Computed values

- AuAl2 [Fm-3m], Cu dissolved, element-rich limits at μ_i = μ_i(pure element) or where a vacancy formation energy reaches zero, other compounds neglected: PBEsol on r²SCAN geometries (remark: the same calculation in r2SCAN missed its lab check; this route is in doubt) equilibrium E_a for Al-vacancy-assisted diffusion from the ground-state site, Au-rich 2.15 eV, equilibrium activation energy Q for diffusion via Al vacancies in the Al-rich limit, measured from its lowest-energy site 4.28 eV